First-principles data

With PBEsol, we obtain for YLuGe2 [No. 51] ((1,1) superlattice) a θD^el of 325.7 K.
Calculations on CsRbMgCdSb2 [Pmm2] (1 + 1 superlattice) with PBEsol yield a θD^el of 160.0 K.
Calculations on Cr2CN [No. 187] ((1,1) superlattice) with PET-OMat-S (machine-learned potential) yield a θD^el of 940.5 K.
With r²SCAN, we obtain for InGaAs2 [No. 156] ((2,2) superlattice) a θD^el of 284.7 K.
Calculations on TiVB2 [No. 26] ((1,1) superlattice) with MACE-MPA-0 (machine-learned potential) yield a θD^el of 906.5 K.
With PET-OMat-S (machine-learned potential), we obtain for Pt2CuAl3 [No. 65] a θD^el of 284.1 K.
With r²SCAN, we obtain for NbMoAs2 [No. 7] ((2,2) superlattice) a θD^el of 451.9 K.
With LDA, we obtain for Pd2AlGa [No. 123] ((1,1) superlattice) a θD^el of 292.3 K.
With PET-OMat-S (machine-learned potential), we obtain for Au3GaTe2Se2 [No. 42] ((1,1) superlattice) a θD^el of 137.7 K.
With r²SCAN, we obtain for Mn5Fe [No. 65] (remark: doubtful) a θD^el of 463.8 K.
With HSE06, we obtain for Ta2Mo2CoIrRh2 [No. 47] ((1,1) superlattice) a θD^el of 391.3 K.
Calculations on Sc2HfTl [P4/mmm] with PBEsol yield a θD^el of 263.8 K.
With PBEsol, we obtain for BaPtInGe2 [I4mm] a θD^el of 244.7 K.
Calculations on TiCo2AsP [P3m1] (1 + 1 superlattice) with SevenNet-l3i5 (machine-learned potential) yield a θD^el of 346.5 K.
With r²SCAN, we obtain for LaCoInGaBi [No. 47] ((1,1) superlattice) a θD^el of 223.1 K.
Calculations on NaCuMnTeSe [No. 156] ((1,1) superlattice) with PBEsol yield a θD^el of 213.3 K.
With MACE-MPA-0 (machine-learned potential), we obtain for BaSrAu2As2 [No. 164] ((1,1) superlattice) a θD^el of 220.5 K.
Calculations on Zr2Ge [No. 140] with PBEsol yield a θD^el of 431.2 K.
Calculations on Ti4Sn2CP [No. 164] ((1,1) superlattice) with PET-OMat-S (machine-learned potential) yield a θD^el of 443.6 K.
With PET-OMat-S (machine-learned potential), we obtain for NiPtCu6 [No. 107] ((1,1) superlattice) a θD^el of 330.9 K.
With PET-MAD-S 1.6 (machine-learned potential), we obtain for BaSrCu2Ge4 [No. 38] ((1,1) superlattice) a θD^el of 302.7 K.
Calculations on Hf3Zr3Ge2N [No. 157] ((1,1) superlattice) with PET-MAD-S 1.6 (machine-learned potential) yield a θD^el of 285.4 K.
Calculations on Sr2CaMgPb2 [No. 26] ((1,1) superlattice) with SevenNet-0 (machine-learned potential) yield a θD^el of 156.9 K.
With PET-OMAD-S (machine-learned potential), we obtain for Ru3AsP [No. 156] ((1,1) superlattice) a θD^el of 347.3 K.
With SevenNet-0 (machine-learned potential), we obtain for Zr3GaC [No. 63] a θD^el of 292.3 K.
With PBEsol, we obtain for NbVFe [No. 59] ((2,2) superlattice) a θD^el of 434.9 K.
With PET-OMat-S (machine-learned potential), we obtain for Mg2Pt2AlGa [No. 187] ((1,1) superlattice) a θD^el of 285.6 K.
Calculations on MgZnS2 [No. 156] ((2,2) superlattice) with BLYP+U yield a θD^el of 355.1 K.
With PET-OMat-S (machine-learned potential), we obtain for CsRbZn2SbP [P3m1] (1 + 1 superlattice) a θD^el of 215.2 K.
With SevenNet-0 (machine-learned potential), we obtain for Zr8TeSe2S [Cm] (1 + 1 superlattice) a θD^el of 252.9 K.
Calculations on ZrTaC2 [No. 164] ((3,3) superlattice) with r²SCAN yield a θD^el of 644.7 K.
With MACE-MPA-0 (machine-learned potential), we obtain for MgIrRuCoC [No. 47] ((1,1) superlattice) a θD^el of 448.5 K.